[r2SCAN] MnFeNi4Ga2 [P4/mmm], ε_[001] = +2%, uniaxial: mean transverse normal strain = -0.865 %
[r2SCAN] palmierite-type Sr3V2O8, ε_[1-100] = +1.5%, uniaxial: mean transverse normal strain = -0.381 %
[r2SCAN] Pb3SnSe2Te2 [P4/mmm], +1.5% uniaxial strain along [110]: mean transverse normal strain = -0.101 %
[r2SCAN+D3(BJ)] TaSn2Pt2Se10 [P-3m1], ε_[1-100] = +0.8%, uniaxial: mean transverse normal strain = -0.260 %
[r2SCAN] calcite-type InBO3 [R-3c], ε_[1-100] = -1%, uniaxial: mean transverse normal strain = 0.366 %
[r2SCAN] RhPd4Zn5 [P4/mmm], ε_[001] = +3%, uniaxial: mean transverse normal strain = -1.189 %
[HSE06] Cd2InSbO6 [R3], ε_[0001] = +1.5%, uniaxial: mean transverse normal strain = -0.361 %
[HSE06+D3] TiSn2S3Se3 [R3], -2% uniaxial strain along [11-20]: mean transverse normal strain = 0.524 %
[HSE06] A-type Y2O3 [P-3m1], -2% uniaxial strain along [11-20]: mean transverse normal strain = 1.002 %
[r2SCAN+D3(BJ)] Bi8Te3 [R-3m], ε_[0001] = -2%, uniaxial: mean transverse normal strain = 0.514 %
[rev-vdW-DF2] GeAs2Te4 [R-3m], +1% uniaxial strain along [11-20]: mean transverse normal strain = -0.334 %
[PBEsol] Eu2AgAuAs2 [P-6m2], ε_[1-100] = +2%, uniaxial: mean transverse normal strain = -0.733 %
[PBEsol] NaBiS2 [I41/amd], -0.5% uniaxial strain along [110]: mean transverse normal strain = 0.164 %
[r2SCAN] TiAl3-type VPt3, ε_[001] = -3%, uniaxial: mean transverse normal strain = 1.099 %
[r2SCAN+rVV10] Hf4TiSe5Te5 [P3m1], -1.5% uniaxial strain along [1-100]: mean transverse normal strain = 0.370 %
[r2SCAN] ScAuIn5 [P4/mmm], ε_[001] = -1%, uniaxial: mean transverse normal strain = 0.377 %
[r2SCAN] ordered Cd0.25Hg0.75S [R3m], ε_[11-20] = +1.2%, uniaxial: mean transverse normal strain = -0.470 %
[r2SCAN] LuCu2O4 [I41/a], +1% uniaxial strain along [001]: mean transverse normal strain = -0.312 %
[PBEsol] LaCr2Si2 [I4/mmm], ε_[110] = -0.8%, uniaxial: mean transverse normal strain = 0.173 %
[PBEsol] Co4Ni4N [I4/mmm], ε_[001] = +1.2%, uniaxial: mean transverse normal strain = -0.356 %
[r2SCAN+rVV10] CdTeMoO6 [P-421m], ε_[110] = +2%, uniaxial: mean transverse normal strain = -0.578 %
[HSE06] Zn3STe2 [P3m1], ε_[1-100] = +0.5%, uniaxial: mean transverse normal strain = -0.131 %
[HSE06+D3] Hf4SnS3Se7 [P3m1], +0.8% uniaxial strain along [1-100]: mean transverse normal strain = -0.156 %
[r2SCAN] TiTa2Mo5 [I4/mmm], +1.6% uniaxial strain along [110]: mean transverse normal strain = -0.584 %
[PBEsol] V2GaS4 [I41/amd], +2% uniaxial strain along [110]: mean transverse normal strain = -0.730 %
[r2SCAN] InGa5AsSb5 [P3m1], -1.2% uniaxial strain along [0001]: mean transverse normal strain = 0.242 %
[PBEsol] NpAsTe [P4/nmm], ε_[001] = +3%, uniaxial: mean transverse normal strain = -0.891 %
[HSE06] NaCu2VS4 [P-42m], ε_[110] = +2.4%, uniaxial: mean transverse normal strain = -0.636 %
[PBEsol] Gd2MoO2 [I4/mmm], ε_[001] = +1%, uniaxial: mean transverse normal strain = -0.275 %
[HSE06] akimotoite (MgSiO3) [R-3], -1.5% uniaxial strain along [1-100]: mean transverse normal strain = 0.368 %
[r2SCAN] PdPt2NiGe2 [P3m1], ε_[1-100] = -1.5%, uniaxial: mean transverse normal strain = 0.633 %
[r2SCAN] PtRhNiAl3 [P4mm], ε_[110] = -1.2%, uniaxial: mean transverse normal strain = 0.466 %